With DD-PBE0 on HSE06 geometries, we obtain for Va(O)–Si(Hf) in monoclinic HfO2 (P2_1/c) (charge +1, spin 1/2, on the O site with 3 Hf at a mean 2.08 Å, about C1 symmetry) (remark: this charge is never the stable one) a spin population summed over all Hf atoms of 0.64 electrons, a spin population summed over all O atoms of 0.35 electrons and a spin population summed over all Si atoms of 0.01 electrons.